Simulation summary

Formula, Case, Functional, Remark, Energy change on ligand uptake [eV]
chlorine-terminated m-HfO2(-111) with a Cl surface density of 9.2 nm⁻², "reaction HfBr* + Cl* + HBr(g) → HfBr2* + HCl(g) at a top Hf atom (originally bonded to 4 O and 3 Cl), 1.31 nm² cell", r²SCAN+rVV10, not checked against measurements; includes the strain of a crowded layer; may include a rearrangement of the surface, 0.01
"fluorinated α-Al2O3(0001), θ(F) = 15.3 nm⁻²", "reaction AlI2* + F* + HI(g) → AlI3* + HF(g) at a top Al atom (originally bonded to 3 O and 3 F), 1.37 nm² cell", rev-vdW-DF2//r²SCAN+rVV10, not checked against measurements, 0.87
HfF4 (100) with one HfF4 unit added, "reaction Hf* + F* + SiH4(g) → HfH* + SiH3F(g) at the added Hf atom (originally bonded to 6 F), 1.52 nm² cell", rev-vdW-DF2//r²SCAN+rVV10, not checked against measurements, 0.96
non-crystalline AlF3, "reaction AlI* + F* + SiI4(g) → AlI2* + SiFI3(g) at a top Al atom (originally bonded to 5 F), 1.39 nm² cell", ωB97M-V//r²SCAN+rVV10, not checked against measurements; one site of one small amorphous model, 0.05
"fluorinated β-Ga2O3(010), with 11.6 F per nm²", "reaction GaBr* + F* + HBr(g) → GaBr2* + HF(g) at a top Ga atom (originally bonded to 3 F and 2 O), 1.37 nm² cell", r²SCAN+rVV10, "not checked against measurements; a state may be metastable; the surface is metastable, as it has a lower form", 0.00
non-crystalline AlOF, "reaction AlBr2* + F* + HBr(g) → AlBr3* + HF(g) at a top Al atom (originally bonded to 4 F and 2 O), in a rebuilt form of the surface, 1.39 nm² cell", ωB97M-V//r²SCAN+rVV10, not checked against measurements; a state may be metastable; one site of one small amorphous model, 0.92
β-ZrF4(100) bearing one additional ZrF4 unit, "reaction Zr* + F* + Si(CH3)3(OCH3)(g) → Zr(OCH3)* + SiF(CH3)3(g) at the added Zr atom (originally bonded to 6 F), 1.54 nm² cell", rev-vdW-DF2//r²SCAN+rVV10, not checked against measurements; a state may be metastable, -0.46
"In2O3 (bixbyite), (111) surface, no adsorbates", "reaction In* + iPrOH(g) → In(OiPr)* + H* (on O) at a top In atom (originally bonded to 5 O), 1.78 nm² cell", r²SCAN+rVV10, not checked against measurements; a state may be metastable, -0.84
beta-ZrF4 (100), "reaction Zr(OCH3)3* + F* + CH3OH(g) → Zr(OCH3)4* + HF(g) at a top Zr atom (originally bonded to 6 F), 1.54 nm² cell", rev-vdW-DF2//r²SCAN+rVV10, not checked against measurements; a state may be metastable, 0.51
non-crystalline GaF3, "reaction Ga* + F* + Al(CH3)3(g) → Ga(CH3)* + AlF(CH3)2(g) at a top Ga atom (originally bonded to 5 F), 1.39 nm² cell", ωB97M-V//r²SCAN+rVV10, not checked against measurements; one site of one small amorphous model, -1.79
"fluorinated wurtzite ZnO(10-10), with 11.9 F per nm²", "reaction Zn(SCH3)* + F* + CH3SH(g) → Zn(SCH3)2* + HF(g) at a top Zn atom (originally bonded to 4 F and 1 O), 1.34 nm² cell", rev-vdW-DF2//r²SCAN+rVV10, "not checked against measurements; the surface is metastable, as it has a lower form", -0.25